First-principles data

Crystal; Symmetry; Theory; Remark; Volume per atom [Å³/atom]
WMoS4; R3m; GFN1-xTB (tight binding); doubtful: it relaxed to a cell whose proportions differ from the given one's by over 8%; 17.2